First-principles data

film of orthorhombic BaTiO3(100) on LaCuOSe(102); r2SCAN+rVV10; work of separation per unit area 1.49 J m⁻²; shortest interatomic distance across the interface 1.94 Å; interface dipole potential step ΔV 0.57 eV
BeO(10−10) covered by AgMg(110); r2SCAN+rVV10 (remark: this method failed a lab check: a work of adhesion's change between two substrates); interface separation energy 0.96 J m⁻²; adhesion energy Wad (capped at twice the metal's surface energy) 0.96 J m⁻²; contact angle θ 97 degrees
Pm-3m ScAl3(110) on Imma Zn2SnO4(001) [spinel (100)]; r2SCAN+rVV10 with HSE06 band edges (remark: this method failed a lab check: a barrier's change between two metals on one substrate); Schottky barrier Φn -0.04 eV; Schottky barrier Φp 2.86 eV
Co(0001) on LiYF4(101) (scheelite structure); r2SCAN+rVV10; interlayer distance at the interface 2.18 Å
amorphous Ta2O5 on GaAs; r2SCAN with hybrid band edges (remark: a learned potential made the glass; this method failed its lab check); conduction band offset (Ta2O5 relative to GaAs) 1.08 eV; valence band offset (GaAs relative to Ta2O5) 3.368 eV
Zr2Si–Si(110) interface, with La segregated at the interface; r2SCAN; interfacial energy γ 0.26 J m⁻²
Pm-3m VIr3(100) on Pm-3m RbAu(100); r2SCAN+rVV10 (remark: this method failed a lab check: work of separation); work of separation per unit area 1.72 J m⁻²
film of Bi2TeO6(010) on MoO3(100); r2SCAN+rVV10 with HSE06 band edges; valence band offset (Bi2TeO6 relative to MoO3) 2.18 eV; conduction band offset (Bi2TeO6 relative to MoO3) 1.94 eV